{"compound": "(101) surface of α-cristobalite SiO2 with a single-silanol density of 4.9 nm⁻²", "system": "C atom (in C8H24N4O3Ta; bonded to 2 H, N and O) of the adsorbed product of the step O-Ta(NMe2)4* + O3 → O-Ta(NMe2)3(NMeCH2-OOOH)* (earlier: Ta(NMe2)5 binds at O-H and loses NMe2 as HNMe2), adsorbate coverage of 0.61 per nm²", "method": "PBEsol ΔSCF on r2SCAN+rVV10 geometries", "remark": "its lab check passed, but had no case like this; the product may have lower forms", "C 1s core-level binding energy (CLBE, from the surface's pre-adsorption vacuum level, aligned to one measured peak) [eV]": 292.13}
{"compound": "the reaction SiH3Cl* → SiH3* + Cl* on Si-terminated NbSi2(10-12) precovered with 16.3 F per nm²", "system": "1.53 nm² cell", "method": "harmonic transition-state theory on r2SCAN+rVV10//rev-vdW-DF2", "remark": "the same calculation in rev-vdW-DF2 missed its lab check on clean surfaces' barriers; the layer has a lower arrangement that the search missed; the barrier may be too high, as the path starts above the reactants' lowest state; the saddle has no imaginary mode on a rigid slab; the surface itself rearranges; the layer rearranges into a higher form than its reference, and a lower one may exist; may include a further rebuilding of the surface", "log10 of the reactive uptake coefficient at 300 °C, excluding site blocking by the layer": -33.0}
{"compound": "ZrO2(001) (monoclinic, hydroxylated, 7.5 bridging OH/nm²)", "system": "band of the O-H stretch of hydrogen-bonded OH bonded to two Zr (the lower in wavenumber of 2 such; one mode per cell) at the reacting site after the step O-H* + SiMe3(NMe2) → O-SiMe3* + HNMe2, 1.1 nm² per periodic cell", "method": "r2SCAN+rVV10", "remark": "such values missed their lab check in r2SCAN+rVV10; the product may have lower forms", "ω_harm [cm^-1]": 3373, "harmonic wavenumber ν̃ of the deuterated analogue (D instead of H) [cm^-1]": 2456}
{"compound": "hydroxylated m-HfO2(-111), OH_t = 2.3 nm⁻² and OH_br = 2.3 nm⁻² (t = terminal, br = bridging)", "system": "reaction O-H* + O-Zr(C5H5)(NMe2)2* → (O)2Zr(C5H5)(NMe2)* + HNMe2 (later ligand exchange; following O-H* + ZrCp(NMe2)3 → O-Zr(C5H5)(NMe2)2* + HNMe2; the grafted Zr is bonded to two O of the surface), in-plane supercell area 1.31 nm²", "method": "r2SCAN+rVV10", "ΔZPE‡ [eV]": -0.15, "zero-point energy correction to the reaction energy to the separated products [eV]": -0.06}
{"compound": "Ga dangling bond with three N back-bonds plus an added F atom near the interface between Si3N4 and the polar faces of Al0.25Ga0.75N", "system": "interface 1: metal-face Al0.25Ga0.75N(0001)/Si3N4, 0.6 Å into Al0.25Ga0.75N", "method": "HSE06", "remark": "one site in one model; the passivant also bonds to other atoms", "total spin magnetization in charge state +1 [Bohr magnetons]": 1, "minimum bond length at the F atom (F–Si bond), charge state +1 [Å]": 1.748, "intrinsic atomic orbital charge, F atom, q = +1 [e]": -0.48, "Hirshfeld spin on the main spin-bearing atom, N, q = +1 [Bohr magnetons]": 0.45}
{"compound": "amorphous InGaZnO_x (In/Ga/Zn molar ratio 3/2/1)", "system": "O atom (bonded to 2 In and 1 Ga; 2.71 Å from the defect) at an O vacancy (charge +2; the missing O was bonded to 4 In; nearest metals In at 2.4 Å, In at 2.4 Å, In at 2.6 Å, In at 2.7 Å and Ga at 3.3 Å)", "method": "r2SCAN", "remark": "such values missed their lab check; a learned potential made the glass; includes a lasting rearrangement of the glass", "C_Q (e²qQ/h) of ¹⁷O [MHz]": 5.66, "quadrupolar asymmetry": 0.55}
{"compound": "2H-AlN", "system": "Al-site Pt (Pt_Al), total magnetic moment 2 μB for q = +1 and 3 μB for q = 0", "method": "r2SCAN", "mass-weighted lattice relaxation ΔQ between the +1 and 0 charge states [amu^½ Å]": 3.07, "maximum atomic displacement between charge states +1 and 0 [Å]": 0.25}
{"compound": "Cd-doped 4H-SiC (P6₃mc, 3.0×10²¹ cm⁻³, 6.25% of C sites substituted)", "system": "uncharged dopants in a regular array, each on a hexagonal site next to 4 silicon atoms, r2SCAN lattice as before doping, 3m symmetry at the dopant, SOC ignored", "method": "LAK on r2SCAN geometries", "remark": "not checked against measurements; the structure may be peculiar to so small a cell; another form is close in energy, and other methods may prefer it", "ratio of doped to undoped valence-band velocity, folding-corrected, at the level for one hole per dopant": 0.73, "percentage of spectral weight left in the unfolded valence band at the level reached if each dopant contributed one hole [%]": 63, "percentage of valence-band character on Cd at the hole Fermi level for one hole per dopant [%]": 0.3, "undoped-host share of the valence band on the replaced atom at the Fermi level for one hole per dopant [%]": 4.6}
{"compound": "wurtzite ZnO", "system": "vacancy-Ag pair (V_Zn–Ag_Zn), total magnetic moment 1 μB for q = -2 and 0 μB for q = -3", "method": "HISS + one-dimensional multiphonon theory with HSE06 coupling", "remark": "the pair isn't bound at some charges; an unsure charge correction; from an extrapolated curve; other routes probably dominate; depends on where the coupling is taken; such values missed their lab check badly, and real capture can be far faster", "direct multiphonon-emission cross section for valence-band hole capture at 300 K, q = -3 [cm²]": 3.3e-21}
{"compound": "alpha-Al2O3", "space_group": "R-3c", "system": "N on O's site next to interstitial Cu, charge +1, spin 1/2, about C1 symmetry, nucleus: Al with 5 O at 1.87 to 1.98 Å and 1 N at 1.99 Å, 3.6 Å from the atom with the most spin", "method": "HSE06", "²⁷Al quadrupolar coupling constant [MHz]": -4.67, "η_EFG": 0.31, "Voronoi spin population of the atom [electrons]": 0.009, "spin-up minus spin-down s occupation in the atom's PAW sphere [electrons]": 0.002, "p-projected spin magnetization within the atom's PAW sphere [electrons]": 0.003, "atomic d spin population ρ_d (PAW sphere) [electrons]": 0.002}
{"compound": "amorphous InGaZnO_x (In/Ga/Zn molar ratio 2/3/1)", "system": "Ga atom (bonded to 5 O; 3.02 Å from the defect) at interstitial H (charge -1; as H on metal; nearest metals Ga at 1.7 Å, In at 1.9 Å, Ga at 2.8 Å, Ga at 3.0 Å and Ga at 3.0 Å)", "method": "LAK on r2SCAN geometries", "remark": "such values missed their lab check; a learned potential made the glass; usually not the lowest form at this charge", "C_Q (e²qQ/h) of ⁷¹Ga [MHz]": -16.6}
{"compound": "film of HfO2 on SiO2-covered Si(001)", "system": "Si atom (bonded to 1 O at 1.62 Å and 3 Si at 2.32 to 2.35 Å; bonded to the added O; 4.7 Å into the Si from the Si/SiO2 interface at the channel's upper face) at interstitial O (charge 0; 3.5 Å into the Si from the Si/SiO2 interface at the channel's upper face) in a stack", "method": "HSE06 ΔSCF", "remark": "atoms' shifts narrowly missed their lab check; one small model of the interface; the frozen core made Si's shifts 12% too large in test molecules", "Si 2p binding energy minus its mean over interior atoms of the silicon without the defect [eV]": 0.66}
{"compound": "wurtzite AlN with Be on 8.33% of the cation sites and Ti on 8.33% of the cation sites", "system": "stress-free, one quasi-random Al40Be4Ti4N48 cell, uniform polarization reversal through the layered hexagonal structure", "method": "r2SCAN+rVV10", "V_TS per cation [Å^3]": 19.41, "c/a ratio at the transition state": 1.284, "calculated electronic band gap (at the transition state) [eV]": 1.47}
{"compound": "the reaction MoF6* → MoF5* + F* on Si-terminated tetragonal MoSi2(112) precovered with 6.5 Cl per nm²", "system": "1.24 nm² cell", "method": "harmonic transition-state theory on r2SCAN+rVV10//rev-vdW-DF2", "remark": "the same calculation in rev-vdW-DF2 missed its lab check on clean surfaces' barriers; the surface itself rearranges; the layer rearranges into a higher form than its reference, and a lower one may exist; may include a further rebuilding of the surface; any barrier to entering the layer is left out; may be too fast, as any rise to the separated fragments isn't counted", "log10 of the reactive uptake coefficient at 300 °C, excluding site blocking by the layer": 0.0}
{"compound": "tetragonal TiSrO3", "space_group": "I4/mcm", "system": "Ti-site Re (Re_Ti), total magnetic moment 0 μB for q = +3 and 1 μB for q = +2", "method": "HISS", "remark": "depends on the cell's size; may include a distortion of the host itself; this method missed its lab check", "(3+/2+) triple donor level above the valence band [eV]": 2.26, "(3+/2+) triple donor level below the conduction band [eV]": 1.80}
{"compound": "zinc blende AlAs", "space_group": "F-43m", "system": "Al-site vacancy (V_Al), total magnetization (μB): 2 for q = +1, 3 for q = 0, metastable minimum for q = +1", "method": "DD-r2SCAN", "remark": "the same atoms are lower as another defect; may be a broken-symmetry spin state; the spin is unsure", "(+/0) donor level above the valence band [eV]": 0.16, "(+/0) donor level below the conduction band [eV]": 2.18}